Simulation summary

wurtzite CoO(0001) with 5.7 bridging OH per nm² (a model of cobalt's native oxide), reaction Ru(EtCp)2 → C14H17Ru* + H* (by C-H scission, and then H2O leaves to the gas; Ru(EtCp)2 = bis(ethylcyclopentadienyl)ruthenium) at a full inhibitor layer of (dimethylamino)trimethylsilane (bound by SiMe3(NMe2) + H* → SiC3H9* + C2H7N; 2.8 per nm²), 1.40 nm² cell, gas at 10 Pa / transition-state theory on optB88-vdW//r2SCAN+rVV10 (remark: not checked against measurements; from a constrained structure, not a true saddle; the highest top is that of the by-product's leaving; the true top may be higher; this method nearly closes the oxide's gap; with estimated vibrations) / Arrhenius activation energy of the surface reaction starting from the adsorbed state at 250 °C: 2.82 eV / log10 of the forward rate constant from the adsorbed state (s⁻¹) at 250 °C: -14.0 / base-10 logarithm of the reactive sticking coefficient, 250 °C: -25.5
clean Ru(0001) surface, reaction [C4H9S]* + Ru(acac)2(CO)2 → [C4H9S]Ru(acac)2(CO)* + CO (Ru(acac)2(CO)2 = bis(acetylacetonato)dicarbonylruthenium) at a full inhibitor layer of butanethiol (bound by BuSH → C4H9S* + ½ H2; 5.7 per nm²), less one molecule per cell,, cell footprint 1.57 nm², gas pressure set to 10 Pa / transition-state theory on rev-vdW-DF2//r2SCAN+rVV10 (remark: not checked against measurements; from a constrained structure, not a true saddle; with estimated vibrations) / log10 of the forward rate constant from the adsorbed state (s⁻¹) at 250 °C: -36.4
bare W(110), (tert-butylimido)tris(dimethylamido)tantalum adsorbed on a full inhibitor layer of aniline (bound by aniline → C6H6N* + ½ H2; 2.7 per nm²), 1.48 nm² cell, gas at 10 Pa / transition-state theory on r2SCAN+rVV10 (remark: not checked against measurements; with estimated vibrations) / log10 of the equilibrium fractional coverage by the intact molecule at 250 °C, ignoring reactions: -7.0
amorphous MoO$_{3}$ with 4.1 × 10¹⁴ OH/cm² (model of Mo native oxide), reaction O-H* + MoCl5 → O-MoCl4* + HCl at a full inhibitor layer of acetic acid (bound by AcOH + OH* → C2H3O2* + H2O; 4.1 per nm²), less one molecule per cell,, in-plane cell area 1.46 nm² / r2SCAN+rVV10 (remark: not checked against measurements; a structure isn't fully relaxed; from a constrained structure, not a true saddle; one patch of a glass that a learned potential made; the products lie above the transition state; the reference layer relaxed to a lower form) / ΔE$_{TS}$ (vs. separated reactants): -0.56 eV / shift of the transition-state energy by the inhibitor, inhibited less uninhibited surface, each at its best site: -0.27 eV
amorphous Al2O3 with 7.2 F per nm², reaction [C6H7N]* + MoCl5 → [C6H7N]·MoCl5 at a full inhibitor layer of aniline (bound by aniline → aniline*; 0.9 per nm²), 1.11 nm² cell / r2SCAN+rVV10 (remark: one patch of a glass that a learned potential made; the slab has a lower form) / QTAIM charge of the reacting Al atom at the transition state: 2.60 e / QTAIM charge of the reacting N atom at the transition state: -1.31 e / QTAIM charge of the reacting Mo atom at the transition state: 2.06 e
amorphous HfO$_{2}$ surface bearing 6.7 OH groups per nm², reaction [C6H6N]* + GaCl3 → Cl* + [C6H6N]GaCl2 at a full inhibitor layer of aniline (bound by aniline + OH* → C6H6N* + H2O; 4.2 per nm²), less one molecule per cell,, in-plane cell area 1.19 nm² / optB88-vdW//r2SCAN+rVV10 (remark: not checked against measurements; from a constrained structure, not a true saddle; one patch of a glass that a learned potential made) / ΔE$_{TS}$ (vs. separated reactants): -0.65 eV / barrier height measured from the adsorbed state: 0.54 eV
Si$_{0.5}$Ge$_{0.5}$(100)-2×1 surface with one hydrogen atom bonded to each end of every dimer, reaction Ge-H* + MoOCl4 → Ge-MoOCl3* + HCl, cell footprint 1.22 nm², gas pressure set to 10 Pa / transition-state theory on optB88-vdW//r2SCAN+rVV10 (remark: r2SCAN+rVV10 missed its lab check on sticking probabilities; an electron probably moves on adsorption; one random arrangement of the alloy; with estimated vibrations) / log10 of the site-normalized net reaction rate in s⁻¹ at 150 °C, with competing channels neglected: 1.4 / log10 of the site-normalized net reaction rate in s⁻¹ at 250 °C, with competing channels neglected: 1.2 / log10 of the site-normalized net reaction rate in s⁻¹ at 350 °C, with competing channels neglected: 1.1 / log10 of the site-normalized net reaction rate in s⁻¹ at 450 °C, with competing channels neglected: 1.1
pristine (100) surface of TiN, reaction GaMe3 → GaMe2* + Me* (GaMe3 = trimethylgallium) at a full inhibitor layer of butanethiol (bound by BuSH → C4H9S* + ½ H2; 5.6 per nm²), less one molecule per cell,, in-plane cell area 1.78 nm² / optB88-vdW//r2SCAN+rVV10 (remark: not checked against measurements; the inhibitors move aside, over an unknown barrier; the reference layer relaxed to a lower form) / reaction energy from the separated reactants to the adsorbed products: 0.76 eV